Simulation summary

Calculations on [Ca(C2H3O2)(H2O)6]⁺(aq) (dodecahedral, singlet, ligand bound by 2 carboxyl O; ligand, in any protonation state: acetate) with B3LYP-D4/C-PCM with 12 explicit outer waters yield an average Ca–O bond distance for coordinated carboxy groups of 2.508 angstrom, an average Ca–O distance to the coordinated water molecules of 2.489 angstrom, a total number of HBs donated to the outer solvating waters of 10 and a number of hydrogen bonds accepted from outer-sphere water molecules of 4.

Calculations on [Ca(C3H2O4)(H2O)7] (solvent: water) (square antiprismatic, singlet, ligand bound by 1 carboxyl O; ligand, in any protonation state: malonate) with B3LYP-D4/C-PCM with 12 explicit outer waters yield an average Ca–O bond distance for coordinated carboxy groups of 2.404 angstrom, an average Ca–O distance to the coordinated water molecules of 2.522 angstrom, a total number of HBs donated to the outer solvating waters of 9 and a number of hydrogen bonds accepted from outer-sphere water molecules of 9.